The initial uptake of tricarbonyl(1,3-cyclohexadiene)ruthenium after the inhibitor butylphosphonic acid (100 Pa; a layer with a one-molecule gap in each cell wherever it stays) on clean Ru(0001) surface versus an a-SiO2 surface with 4.1 OH groups per nm² (precursor at 10 Pa) was studied in transition-state theory on r2SCAN+rVV10 (no better than guessing on published processes) (remark: this method missed its lab check on sticking probabilities; first steps on ideal surfaces, not a film's selectivity; one patch of a glass that a learned potential made; the slab has a lower form; this approach missed its lab check on selectivity; uptake on Ru(0001) is rough), where its log10 of the uptake rate on Ru(0001) over that on SiO2 (150 °C) equals -14.7 and its log10 of the uptake rate on Ru(0001) over that on SiO2 (250 °C) equals -12.6.